First-principles data

Pt(111), with a quarter layer of O in fcc hollows (2×2), surface Pt atom (bonded to O and 9 Pt, and to C of the adsorbate; 0.9 Å below the adsorbate-free surface's top heavy atom) beside the adsorbed product of the step Ru(dmbd)(CO)3 → C9H9O3Ru* + H* (Ru(dmbd)(CO)3 dissociates at a C-H bond of one of the diene's methyls; dmbd = 2,3-dimethylbutadiene), coverage 0.94 per nm² / RPBE ΔSCF on r2SCAN+rVV10 geometries (remark: its lab check passed, but had no case like this; the program warned about the relaxation's electronic state; the product may have lower forms) / Pt 4f7/2 binding energy (referenced to the Fermi level, calibrated to one measured line) 71.75 eV / Pt 4f7/2 binding energy shift relative to the substrate peak 0.69 eV